## ZrMoTeO8 (P3m1)
LDA results
remark: doubtful: it includes the strain energy of another functional's geometry
mixing energy relative to ZrMo2O8 and ZrTe2O8 in the P-3m1 structure: 1.292 meV atom⁻¹